BaZnSbH in P3m1
functional: r2SCAN shifted to the HSE06 gap
ordinary index no at 589 nm (E ⊥ c): 4.42
c-axis refractive index at 589 nm: 3.22

BaBi2O4 in R-3m, no. 166
functional: r2SCAN+rVV10 shifted to the HSE06 gap
ordinary index no at 589 nm (E ⊥ c): 2.32
c-axis refractive index at 589 nm: 2.14

C13H13BrN2O5 in P21, no. 4
functional: r2SCAN+rVV10 shifted to the HSE06 gap
n(589 nm) at 44° from the a axis: 1.68
index of refraction for b-polarized light (589 nm): 1.78
refractive index at 589 nm at 40° to the c axis: 1.86

Sr4MgV3O12 in I4/mmm, no. 139
functional: r2SCAN+U shifted to the HSE06 gap
ordinary index no at 589 nm (E ⊥ c): 2.71
c-axis refractive index at 589 nm: 2.54